{"formula": "Cl8 K1 Na1 Tl2", "sg": "I-4", "xc": "r2SCAN+rVV10", "energy above the hull (EAH) [meV per atom]": 12, "crystal binding energy relative to isolated atoms [eV/atom]": 2.81, "density ρ [g/cm³]": 3.78, "SOC-corrected formation energy [eV/atom]": -1.362}
{"formula": "CsPdSe", "sg": "C2/m", "xc": "r2SCAN+rVV10", "real permittivity ε′ at 633 nm": 4.3, "imaginary part of the relative permittivity at 633 nm": 1.0}